DFT results

When the Mg-B pair (Mg_Si–B_Si) in 4H-CSi [P6_3mc] (4H polytype, charge +1, spin 1, on the quasi-cubic site of Si and the quasi-cubic site of Si, about C1 symmetry, nucleus: C with 4 Si at 1.88 to 1.90 Å, 2.93 Å from the atom with the most spin) is calculated with DD-PBE0 on HSE06 geometries, the isotropic HFCC for ¹³C is 5.76 MHz, the ¹³C anisotropic hyperfine parameter b (A∥ = a + 2b) is 3.16 MHz and the integrated spin magnetization in the atom's Voronoi volume is 0.057 electrons.